Q: What does r2SCAN+rVV10//rev-vdW-DF2 give for atomic F adsorbed on Al/Cu-terminated η2-CuAl(001) (axes b < c < a) (remark: the same calculation in rev-vdW-DF2 missed its lab check on binding energies)?
A: The harmonic free energy of adsorption at 10 Pa (200 °C) is -4.67 eV, the harmonic free energy of adsorption at 10 Pa (300 °C) is -4.47 eV and the harmonic free energy of adsorption at 10 Pa (400 °C) is -4.26 eV.

Task: estimate the r2SCAN+rVV10//rev-vdW-DF2 result for AlH2(CH2CHCH2) adsorbed on Al-terminated NiAl(100) (remark: the same calculation in rev-vdW-DF2 missed its lab check on binding energies; some starts fell apart, so it may be short-lived).
Answer: harmonic free energy of adsorption at 10 Pa (200 °C) -2.14 eV, harmonic free energy of adsorption at 10 Pa (300 °C) -1.84 eV and harmonic free energy of adsorption at 10 Pa (400 °C) -1.54 eV

Q: What does rev-vdW-DF2 give for CpH adsorbed on Al/Cu-terminated θ-CuAl2(101) (remark: this method missed its lab check on binding energies)?
A: The harmonic free energy of adsorption at 10 Pa (200 °C) is 0.68 eV, the harmonic free energy of adsorption at 10 Pa (300 °C) is 0.95 eV and the harmonic free energy of adsorption at 10 Pa (400 °C) is 1.23 eV.

Q: What does rev-vdW-DF2 give for SiHBr3* on Si-terminated Mo5Si3(110) (remark: this method missed its lab check on binding energies)?
A: The harmonic free energy of adsorption at 10 Pa (200 °C) is 0.73 eV, the harmonic free energy of adsorption at 10 Pa (300 °C) is 0.98 eV and the harmonic free energy of adsorption at 10 Pa (400 °C) is 1.23 eV.

Task: estimate the r2SCAN+rVV10//rev-vdW-DF2 result for NO/C54-TiSi2(131) (Si/Ti-terminated, axis convention a < b < c) (remark: the same calculation in rev-vdW-DF2 missed its lab check on binding energies).
Answer: harmonic free energy of adsorption at 10 Pa (200 °C) -2.53 eV, harmonic free energy of adsorption at 10 Pa (300 °C) -2.27 eV and harmonic free energy of adsorption at 10 Pa (400 °C) -2.01 eV

Task: estimate the r2SCAN+rVV10//rev-vdW-DF2 result for the PH3 adsorbate on the Al/Ru-terminated RuAl(110) facet (remark: the same calculation in rev-vdW-DF2 missed its lab check on binding energies; some starts fell apart, so it may be short-lived; the slab's lower magnetic state isn't used).
Answer: harmonic free energy of adsorption at 10 Pa (200 °C) -0.75 eV, harmonic free energy of adsorption at 10 Pa (300 °C) -0.53 eV and harmonic free energy of adsorption at 10 Pa (400 °C) -0.32 eV

Q: What does RPBE//rev-vdW-DF2 give for HMe-amd adsorbed on Al-terminated Ni2Al3(10-11) (HMe-amd: N,N'-dimethylacetamidine) (remark: the same calculation in rev-vdW-DF2 missed its lab check on binding energies)?
A: The harmonic free energy of adsorption at 10 Pa (200 °C) is 0.31 eV, the harmonic free energy of adsorption at 10 Pa (300 °C) is 0.64 eV and the harmonic free energy of adsorption at 10 Pa (400 °C) is 0.96 eV.

Task: estimate the rev-vdW-DF2 result for H2O(ads) on Ir(100) (remark: this method missed its lab check on binding energies).
Answer: harmonic free energy of adsorption at 10 Pa (200 °C) 0.49 eV, harmonic free energy of adsorption at 10 Pa (300 °C) 0.69 eV and harmonic free energy of adsorption at 10 Pa (400 °C) 0.90 eV

Task: estimate the optB88-vdW//rev-vdW-DF2 result for cyclo-CH2CH2CH2CHCH adsorbed on Pt(111) (remark: the same calculation in rev-vdW-DF2 missed its lab check on binding energies).
Answer: harmonic free energy of adsorption at 10 Pa (200 °C) -0.31 eV, harmonic free energy of adsorption at 10 Pa (300 °C) -0.03 eV and harmonic free energy of adsorption at 10 Pa (400 °C) 0.25 eV

Task: estimate the r2SCAN+rVV10//rev-vdW-DF2 result for Ti(N(CH3)2)4 adsorbed at the Si/Ti termination of Ti5Si3(0001) (remark: the same calculation in rev-vdW-DF2 missed its lab check on binding energies; run without spin, with rev-vdW-DF2's change with spin added).
Answer: harmonic free energy of adsorption at 10 Pa (200 °C) -1.66 eV, harmonic free energy of adsorption at 10 Pa (300 °C) -1.27 eV and harmonic free energy of adsorption at 10 Pa (400 °C) -0.90 eV

Q: What does rev-vdW-DF2 give for CH3CH2CH3(ads) on Rh(100) (remark: this method missed its lab check on binding energies)?
A: The harmonic free energy of adsorption at 10 Pa (200 °C) is 0.62 eV, the harmonic free energy of adsorption at 10 Pa (300 °C) is 0.83 eV and the harmonic free energy of adsorption at 10 Pa (400 °C) is 1.05 eV.

Task: estimate the r2SCAN+rVV10//rev-vdW-DF2 result for Al(CH3CH(CH2)CH3)2Cp adsorbed on Al-terminated D023-ZrAl3(110) (remark: the same calculation in rev-vdW-DF2 missed its lab check on binding energies; some starts fell apart, so it may be short-lived).
Answer: harmonic free energy of adsorption at 10 Pa (200 °C) 0.12 eV, harmonic free energy of adsorption at 10 Pa (300 °C) 0.43 eV and harmonic free energy of adsorption at 10 Pa (400 °C) 0.72 eV

Q: What does optB88-vdW//rev-vdW-DF2 give for cyclo[CH(SiH3)CHCHCHCH] adsorbed on Mo/Si-terminated tetragonal MoSi2(110) (remark: the same calculation in rev-vdW-DF2 missed its lab check on binding energies; some starts fell apart, so it may be short-lived)?
A: The harmonic free energy of adsorption at 10 Pa (200 °C) is -0.77 eV, the harmonic free energy of adsorption at 10 Pa (300 °C) is -0.45 eV and the harmonic free energy of adsorption at 10 Pa (400 °C) is -0.14 eV.